DFT results

## tetragonal barium metatitanate, +1.5% biaxial strain in the (100) plane, other dimensions held
PBEsol results
calculated smallest direct gap: 2.237 eV
measured: unstrained BaTiO3 (tetragonal, P4mm): smallest direct gap = 3.13 eV (single crystal, 298 K, from k^2 extrapolation, optical absorption edge)

## SrFe2P4O14 [P-1], no spin
SCAN results
remark: doubtful: it includes the strain energy of another functional's geometry
energy relative to the ferromagnetic start: 1428 meV per Fe atom

## niobium(III) nitride (NbN) [Fm-3m]
MS2 results
remark: doubtful
density of states within about 0.2 eV of the Fermi level: 0.431 states/eV per atom

## Ge5Si11 [Pm], -1% biaxial strain in the (010) plane
PBE results
calculated band gap: 0.18 eV